DFT results

mBEEF gives molybdenum-site manganese (MnMo) in alpha-molybdenum trioxide (25% Mn) a net magnetic moment of the simulation cell (spin only) of 1 μB and a largest atomic spin magnetic moment of 0.992 μB.

PET-MAD-S 1.6 (machine-learned potential) predicts that a neutral zirconium vacancy (VZr) (8-fold site) in Zr₅Sb₃ (No. 193) (32-atom cell, Zr-rich) has a defect formation energy of 1.37 eV.

HISS predicts that K₂NbSnO₆ (No. 225) has a near-Fermi-level density of states (DOS, window half-width ≈ 0.4 eV) of 0.397 states/eV per atom.

DFT (r2SCAN) gives Sc₃GaAl₂P₆ (No. 21) (remark: doubtful: the cell and its end members may not have kept one structure) a Ga₂AlP₃–Sc₂AlP₃ mixing energy (C222 endmembers as reference) of 35.19 meV/atom.

DFT (r2SCAN) gives the (110) surface of CoPtCu (No. 99) (3.8 Å film) a surface energy of 2.04 J/m².

DFT-PBEsol predicts that a neutral potassium-on-rubidium antisite in tetragonal MgKRbH4 (I4mm, No. 107) (vs. pure elements, 63 atoms/cell) has a defect formation energy of -0.06 eV.

r2SCAN+SOC gives a neutral Ta-on-Nb antisite (site 1 of 3) in Hf4TaNb3N8 (Pm) (32-atom cell) a near-Fermi-level density of states (DOS, window half-width ≈ 0.4 eV) of 0.247 states/eV per atom.

PBEsol+DMFT predicts that a (110) film of HfTi2Se (about 10 Å thick (on the ordered crystal's own axes), with Mo for the outermost Ti) has a maximum long-time d-shell magnetic moment in the paramagnetic phase of 0.201 μB, a maximum equal-time d-shell moment of 1.828 μB and a quasiparticle mass renormalization of 1.156.

DFT (LDA) predicts that the (001) surface of VIr2 (I41/amd) (11.5 Å film) has a net spin moment of 0.00 μB per atom.

DFT (r2SCAN) predicts that zinc-site cadmium (CdZn) in SrCa₂Zn₂ (No. 127) (1 in 12) has a substitution energy of -0.22 eV.

DFT-PBEsol gives the (100) surface of La₂NiAl₄Ge₂ (No. 139) (6.3 Å film) a near-Fermi-level density of states (DOS, window half-width ≈ 0.2 eV) of 0.460 states/eV per atom.

hybrid DFT (HSE06) gives the (010) surface of GaAlSSe₂ (No. 9) (17.2 Å film) a surface energy of 0.33 J/m².